compound & symmetry & method & mean atomic volume [Å^3/atom] \\
\hline
HfNbCN & P4/mmm & GGA-PBE & 11.4 \\